Simulation summary

When CsKAgSbCl6 (F-43m, cubic) is calculated with r2SCAN meta-GGA, the directional harmonic mean hole mass ⟨1/m_h*⟩⁻¹ is 0.420 m_0.
We ran r2SCAN meta-GGA on ScGa2Al3N6 (Cm) and found that its directional harmonic mean hole mass ⟨1/m_h*⟩⁻¹ is 2.779 m_0.